DFT-r2SCAN gives a gallium substitutional on zinc (Ga_Zn) in Sc4Zn (space group I4/mmm, #139) (1/5 substitution) a substitution energy E_sub of -0.7 eV.
DFT-PBEsol gives the SnTiV (001) surface (space group I4/mmm, #139) (21.4 Å thick) an electron work function of 4.1 eV.
DFT-PBEsol gives Ga5PtRh4 (space group P4/mmm, #123) an atomic volume of 14 Å³ per atom.
PBEsol+DMFT gives a neutral Pd-on-Mn antisite in L12 MnPd3 (space group Pm-3m) (32-atom cell) a long-time d-shell moment in the paramagnet (maximum over sites) of 4.130 Bohr magnetons and a maximum short-time (τ = 0) d-shell moment of 4.206 Bohr magnetons.
DFT-HSE06 gives Hf3AuCu2Zn3 (space group P-62m) (remark: doubtful: it includes the strain energy of another functional's geometry) an enthalpy of formation of -0.3 eV atom⁻¹.
HSE12s gives Ca2O3Zn (space group Cmc21, #36) an effective mass of electrons of 0.42 m_e.
DFT-r2SCAN predicts that the C3Nb2V2 (001) surface (space group C2/m, #12) (5.0 Å thick) has an average nearest-neighbor distance of 2.025 Å, a distance between the top and bottom atomic planes of the slab of 3.240 Å and a separation of the closest pair of atoms of 1.926 Å.
DFT-HSE06 gives the (100) surface of K3Na2I5 (space group Immm) (9.5 Å film) a computed Eg^dir of 4.284 eV.
DFT-HSE06 predicts that a tellurium substitutional on antimony (Te_Sb) in AsGaInSb (space group P2221, #17) (1/8 substitution) (remark: doubtful: it includes the strain energy of another functional's geometry) has a substitution energy E_sub of 0.2 eV.
DFT-PBEsol predicts that Ba2LaO7Ti2 (space group I4/mmm, #139) has a D(E) averaged from about 0.4 eV below to about 0.4 eV above EF of 0.302 states/eV per atom.
DFT-r2SCAN predicts that a gold substitutional on copper (Au_Cu) (next to 2 Al, 8 Cu and 2 Ni) in AlCu6Ni (space group P4/mmm, #123) (1/24 substitution) has a D(E) averaged from about 0.4 eV below to about 0.4 eV above EF of 0.366 states/eV per atom.
BEEF-vdW predicts that an aluminum substitutional on lead (Al_Pb) in GeI4Pb (space group C2/m, #12) (with 25% aluminum) has a net μ_spin per cell of 0.998 Bohr magnetons and a maximum local spin moment of 0.231 Bohr magnetons.
r2SCAN+SOC predicts that the PdTa (110) surface (space group P4/mmm, #123) (5.9 Å thick) has a surface energy γ of 2.4 J m-2.
SevenNet-l3i5 (machine-learned potential) gives a sulfur substitutional on selenium (S_Se) (site 2 of 4) in a sheet of Hf2Se8TiZr (1/16 substitution) a substitution energy E_sub of -0.3 eV.
DFT (LDA) gives a neutral barium vacancy defect (Vac_Ba) (9-fold site) in Ba3S7Ti2 (space group I4/mmm, #139) (relative to the pure elements, supercell of 24 atoms) (remark: doubtful: it includes the strain energy of another functional's geometry) an E_f of 6.9 eV.
DFT-r2SCAN predicts that the (11-20) surface of Y2AuCuSi2 (space group P-6m2) (8.3 Å film) has an electron work function of 3.8 eV.
HSE12s gives the GeO4Ti (100) surface (space group C2/m, #12) (14.0 Å thick) a valence band maximum below the vacuum level of 7.5 eV.
DFT-HSE06 gives the Ga3Hf4V (100) surface (space group I4/mcm, #140) (10.4 Å thick) (remark: doubtful: it includes the strain energy of another functional's geometry) a surface energy γ of 2.0 J m-2.
DFT-r2SCAN predicts that a neutral yttrium vacancy defect (Vac_Y) in AgSe3SrY (space group P21/m, #11) (24-atom supercell) has a computed widest DOS gap near the Fermi level EF of 1.608 eV and a computed HOMO-LUMO gap of 0.000 eV.
rVV10 gives neutral gallium on the indium site (Ga_In) (next to 1 Ga and 3 Se) in AlGa2InSe4 (space group P3m1, #156) (relative to the pure elements, supercell of 48 atoms) an E_f of -0.3 eV.
DFT-r2SCAN predicts that the (110) surface of Ni3Te2Se4 (space group C2/m) (14.4 Å film) has an electron work function of 5.3 eV.
DFT-r2SCAN gives a chlorine substitutional on selenium (Cl_Se) in Hg4SeTe3 (space group Pmn21, #31) (1/4 substitution) a length of lattice vector a of 9.249 Å, a length of lattice vector b of 8.002 Å, a lattice parameter c of 7.455 Å, a doped-site bond distance d_avg, averaged over the 4 nearest neighbours of 2.987 Å and a ΔV_atom/V_atom of 1.418 %.
AM05 predicts that CoGaGe (space group Pnma, #62) (remark: doubtful: it includes the strain energy of another functional's geometry) has an enthalpy of formation of -0.3 eV atom⁻¹.
HSE12s predicts that Bi2Te3-type In2Te3 has a D(E) averaged from about 0.4 eV below to about 0.4 eV above EF of 0.224 states/eV per atom.
DFT-HSE06 gives a neutral Ra vacancy in RaIn2P2 (space group P63/mmc) (30-atom cell) (remark: doubtful: the moment doesn't fit the electron count, so bands are partly filled on this k-mesh) a computed HOMO-LUMO gap of 0.000 eV, a net μ_spin per cell of 1.5 Bohr magnetons and a maximum local spin moment of 0.048 Bohr magnetons.
DFT-r2SCAN predicts that the GeSi3Ti2 (110) surface (space group Pmm2, #25) (4.5 Å thick) has an average nearest-neighbor distance of 2.472 Å, a distance between the top and bottom atomic planes of the slab of 2.965 Å and a separation of the closest pair of atoms of 2.418 Å.
DFT-PBEsol predicts that a phosphorus substitutional on arsenic (P_As) in As2HfS2Zr (space group C2, #5) (1/10 substitution) has a substitution energy E_sub of -0.3 eV.
SCAN predicts that the BeNaP (11-20) surface (space group P-6m2, #187) (3.7 Å thick) has a computed electronic band gap of 1.5 eV.
DFT-r2SCAN predicts that As substituting for Te in Li8N2Te (space group I41md) (1 in 4) has a substitution energy E_sub of 1.9 eV.
SevenNet-0 (machine-learned potential) predicts that CuF12FeNa4Zn2 (space group Cm, #8) has an atomic volume of 12 Å³ per atom.
DFT-r2SCAN predicts that SrGaSb (space group Pnma) has an enthalpy of formation of -0.8 eV atom⁻¹.
DFT-PBEsol gives spinel MnS4Yb2 (remark: doubtful) a D(E) averaged from about 0.4 eV below to about 0.4 eV above EF of 2.271 states/eV per atom and a spin polarisation of the electronic states near the Fermi level of 72.60 %.